Calculated properties

With r²SCAN, we obtain for CuHfF2 (P1) (remark: the magnetic order is undecided) a total magnetic moment per atom of 0.05 μ_B/atom.

With r2SCAN+rVV10, we obtain for Ag2GaAlTe4 (I-4) a total magnetic moment per atom of 0.00 μ_B/atom.

Calculations on La6NiAl4SiO18 (I4/mmm) with HSE06 yield a total magnetic moment per atom of 0.00 μ_B/atom.

Calculations on NdMo2O7 (Cmcm) with r²SCAN (remark: 4f moments left out) yield a total magnetic moment per atom of 0.00 μ_B/atom.

With r²SCAN, we obtain for CuAuGa2Al2 (P4mm) a total magnetic moment per atom of 0.00 μ_B/atom.

Calculations on BaSi2 (P4332) with r2SCAN+rVV10 yield a total magnetic moment per atom of 0.00 μ_B/atom.

Calculations on ThTe2 (Pnma) with r2SCAN+rVV10 yield a total magnetic moment per atom of 0.00 μ_B/atom.

Calculations on Er(OH)Se (P21/c) with r2SCAN+rVV10 (remark: 4f moments left out) yield a total magnetic moment per atom of 0.00 μ_B/atom.

Calculations on Ba3Os5O15 (P4/mbm) with GGA-PBEsol yield a total magnetic moment per atom of 0.00 μ_B/atom.

Calculations on FeRuTcO6 (C2) with r2SCAN+U yield a total magnetic moment per atom of 0.56 μ_B/atom.

With r²SCAN, we obtain for Rh2O3(II)-type Al2O3 a total magnetic moment per atom of 0.00 μ_B/atom.

With r²SCAN, we obtain for Mn4OsIr2Ga (Pmm2) a total magnetic moment per atom of 1.00 μ_B/atom.

Calculations on Ra2ThO4 (Pbam) with HSE06 yield a total magnetic moment per atom of 0.00 μ_B/atom.

Calculations on LiTiCoGe (F-43m) with r²SCAN yield a total magnetic moment per atom of 0.00 μ_B/atom.

Calculations on Na2CeO3 (C2/c) with HSE06 yield a total magnetic moment per atom of 0.00 μ_B/atom.

With r2SCAN+U, we obtain for MnFeF6 (P1) a total magnetic moment per atom of 0.50 μ_B/atom.